Computed values

Task: estimate the r2SCAN+rVV10 result for a freestanding (010)-oriented monoclinic Hf₀.₅Zr₀.₅O₂ (P21/c) thin film with a thickness of 6 cation layers (hafnium and zirconium occupying alternate planes, 1 NH₃ added to each face of the 27 Å² cell) (remark: not checked against measurements; sensitive to the arrangement of H).
Answer: mean bond length of OH bound to 2 cations (at the face with the higher vacuum level) 2.17 Å and mean Bader charge of OH bound to 2 cations (at the face with the higher vacuum level) -0.70 e

Q: What does r2SCAN+rVV10 give for a freestanding (010)-oriented monoclinic ZrO₂ (P21/c) thin film with a thickness of 6 cation layers (NH₃ uptake: 1 per 27 Å² per face) (remark: not checked against measurements)?
A: The mean bond length of OH bound to 2 cations (at the surface) is 2.18 Å and the mean Bader charge of OH bound to 2 cations (at the surface) is -0.71 e.